{"compound": "CdV2Br6", "system": "neutral vanadium-on-Br antisite defect (next to 3 V) in a sheet, 27-atom cell", "method": "r²SCAN", "remark": "not the ground state; doubtful", "IP [eV]": 5.04}
{"compound": "(001) scheelite-type ScLiF4 surface", "system": "10.0 Å film", "method": "GGA-PBEsol", "IP [eV]": 9.23}
{"compound": "NaBeP", "space_group": "P4/nmm", "system": "(100) surface, 11.2 Å film", "method": "r2SCAN+D4", "IP [eV]": 3.76}
{"compound": "(001) SnLi2F6 surface", "space_group": "P42/mnm", "system": "4.6 Å film", "method": "GGA-PBEsol", "IP [eV]": 8.69}
{"compound": "MgHN", "space_group": "Ama2", "system": "(110) surface, 3.5 Å film", "method": "WC", "IP [eV]": 4.50}
{"compound": "(100) VBaAs2O8 surface", "space_group": "C2/m", "system": "4.1 Å film", "method": "r2SCAN+SOC", "IP [eV]": 6.58}
{"compound": "GaAlP2", "space_group": "P2/m", "system": "(001) surface, 6.5 Å film", "method": "GGA-PBEsol", "IP [eV]": 5.64}
{"compound": "MgAg2GeS4", "space_group": "I-4", "system": "(100) surface, 8.5 Å film", "method": "r²SCAN", "IP [eV]": 6.23}
{"compound": "(010) Fe2P2O7 surface", "space_group": "C2/m", "system": "12.0 Å film", "method": "GGA-PBEsol", "IP [eV]": 4.58}
{"compound": "TiZr3S8", "space_group": "R-3m", "system": "freestanding sheet, 3 layers", "method": "LDA", "IP [eV]": 6.40}
{"compound": "(110) Cu2Ac2O5 surface", "space_group": "C2/m", "system": "7.8 Å film", "method": "SG4", "IP [eV]": 3.26}
{"compound": "CdHgOSe", "space_group": "Pca21", "system": "(100) surface, 16.7 Å film", "method": "HSE12s+SOC", "remark": "doubtful: this k-mesh is coarse for a metal", "IP [eV]": 5.77}
{"compound": "Ga3TeSeS", "system": "Al dopant on a Ga site (next to 1 Ga, 1 S and 2 Te) in a sheet, 8.33% Al", "method": "HSE", "remark": "doubtful", "IP [eV]": 5.77}
{"compound": "(11-20) O3-CoNaO2 surface", "system": "5.8 Å film", "method": "LDA+U", "IP [eV]": 4.79}
{"compound": "Si2Se", "system": "neutral missing Si atom (next to 4 Si) in a sheet, 24-atom cell", "method": "HSE", "remark": "doubtful", "IP [eV]": 5.50}
{"compound": "Al2SSe2", "space_group": "Imm2", "system": "(100) surface, 11.4 Å film", "method": "SCAN", "IP [eV]": 6.61}